Computed values

DFT-r2SCAN run on Pb2Pa2O7 in Cc finished: formation energy = -2.88 eV/atom
DFT-r2SCAN run on C11b MoSi2, (1 0 1) surface plane finished: surface energy = 2.34 J/m2
DFT-r2SCAN run on Gd2Pd2Cd in P4/mbm finished: formation energy = -0.77 eV/atom
r2SCAN+rVV10 run on TiBi2O5 in Cmc2_1 finished: formation energy = -2.12 eV/atom
r2SCAN+D4 run on IrTe2 in P-3m1 finished: density = 10.14 g/cm³, states at Fermi level = 0.57 per eV per atom [experiment: density 10.3 g/cm³ (X-ray density)]
r2SCAN+D4 run on Nb2Se2S in P2_1/m finished: mean surface energy of the equilibrium shape = 0.44 J/m², share of the equilibrium shape on its main form of face = 57 %, flatness of the equilibrium shape = 2.63, elongation of the equilibrium shape = 1.01, sphericity of the equilibrium shape = 0.73, formation energy of a 5 nm particle = -0.984 eV per atom
DFT-HSE06 run on BiLaCaSrO6 in Pc finished: computed band gap = 3.76 eV
DFT-r2SCAN run on CrB-type SrSi finished: magnetic moment = 0.00 μB/atom
DFT-r2SCAN run on CoNiSi4 in Fd-3m finished: magnetic moment = 0.00 μB/atom
HSEsol run on BeZnTe2 in P-4m2 finished: volume = 24.8 Å³/atom
DFT-r2SCAN run on Ga3IrCa in Pm-3m, (2 1 0) surface plane finished: surface energy = 1.20 J/m2
DFT-r2SCAN run on GaSc in Pm-3m, V_Ga^{0} defect finished: change of the net moment by a vacancy = 0.00 μB
DFT-r2SCAN run on Al9Ni2Rb in P6/mmm finished: computed band gap = 0.00 eV
an optimally tuned hybrid (PBE-based) run on KClO4 in Pnma finished: computed excess of the least direct gap over the band gap, by the optimally tuned hybrid = 0.04 eV, tuned share of exact exchange at short range = 45.7 %, spread of the Wannier function that it's tuned on = 2.64 Å²
DFT-r2SCAN run on NpHo6O12 in R-3 finished: shear modulus = 66 GPa, Young's modulus = 173 GPa
r2SCAN+rVV10 run on SnSeS in P2_1/c finished: formation energy = -0.38 eV/atom
DFT (LDA) run on ZnZr in Pm-3m finished: formation energy = -0.30 eV/atom
r2SCANh run on ZrSnNb2P6O24 in R3 finished: computed band gap = 4.52 eV
DFT-r2SCAN run on Cs2NiSb2 in Cmcm finished: volume = 38.0 Å³/atom
DFT-HSE06 run on La3BeScS7 in P63 finished: computed least direct gap = 2.04 eV, computed band gap with spin-orbit coupling = 1.95 eV, density = 4.18 g/cm³, energy above competing phases = 59 meV/atom
DFT-r2SCAN run on Co3Mn2Si in Cmmm, (1 0 0) surface plane finished: surface energy = 2.29 J/m2
r2SCAN+rVV10 run on Ag3PS4 in Pmn2_1, (1 1 0) surface plane (remark: perhaps lowered by a distortion) finished: surface energy = 0.34 J/m2
DD-RSH-CAM with spin-orbit coupling run on Cs2S2O6 in P6_3mc finished: computed band gap = 9.74 eV
DFT-r2SCAN run on SrGaGe in P63/mmc, (11-28) surface finished: surface energy = 0.70 J/m2